Calculations on decomposition of adsorbed Al(CH3)2I to adsorbed Al(CH3)I and adsorbed CH3 on the Mo(111) surface with optB88-vdW//rev-vdW-DF2 (remark: the same calculation in rev-vdW-DF2 missed its lab check) yield a transition-state energy relative to the adsorbed reactant of 0.52 eV and an E_TS − E(gas-phase reactant) of -2.87 eV.
Calculations on the reaction RuCp2* → Ru(cyclo[CCHCHCHCH])(Cp)* + H* on Ru(0001) precovered with 5.0 O per nm² (periodic surface cell of 1.59 square nanometres) with r²SCAN+rVV10//rev-vdW-DF2 (remark: the same calculation in rev-vdW-DF2 missed its lab check on clean surfaces' barriers) yield a transition-state energy relative to the adsorbed reactant of 0.31 eV and a change in transition-state energy from the clean surface, with both energies relative to the gas of 0.18 eV.
With optB88-vdW//rev-vdW-DF2, we obtain for ring ligand loss from adsorbed Ru(cyclo[CCHCHCHCHCH]) to give Ru* and cyclo[CCHCHCHCHCH]* on the Al termination of RuAl(100) (remark: the same calculation in rev-vdW-DF2 missed its lab check; only an estimate, as no saddle converged) a transition-state energy relative to the adsorbed reactant of 0.69 eV.
With r²SCAN+rVV10//rev-vdW-DF2, we obtain for the reaction CH2CF2* → CHCF2* + H* on Ir(111) (remark: the same calculation in rev-vdW-DF2 missed its lab check) a transition-state energy relative to the adsorbed reactant of 0.27 eV and an E_TS − E(gas-phase reactant) of -1.46 eV.